Simulation summary

When Fe3AlO6 (R3, rhombohedral) is calculated with HSE06, the largest atomic magnetic moment is 3.96 μB, the magnetization is 0.60 T and the energy of the lowest non-ferromagnetic order relative to the ferromagnetic state is -158 meV per magnetic atom.
We ran r²SCANh on Ga3Al5O12 (P-1) and found that its calculated band gap is 6.27 eV.
We ran r2SCAN on Zr2AuIn2 (P-4m2, tetragonal) (remark: the magnetic order is undecided) and found that its largest atomic magnetic moment is 0.17 μB, its magnetization is 0.02 T, its spin polarization ratio at the Fermi energy (absolute value) is 17 % and its energy of the lowest non-ferromagnetic order relative to the ferromagnetic state is 0.0 meV per magnetic atom.
We ran r2SCAN on Cs2NiO3 (Cmcm, orthorhombic) and found that its largest atomic magnetic moment is 1.79 μB, its magnetization is 0.00 T and its energy of the lowest non-ferromagnetic order relative to the ferromagnetic state is -274 meV per magnetic atom.